HSE06 gives an O vacancy with 2 N in place of 2 O beside it near the interface of amorphous La2O3 on amorphous SiO2 (0.5 Å into the amorphous La2O3 from interface 1) (remark: one site in one model; this method missed its lab check) an E_t − E_v (0/-1), a-La2O3 of 3.57 eV and an E_t − E_v (-1/-2), a-La2O3 of 3.70 eV.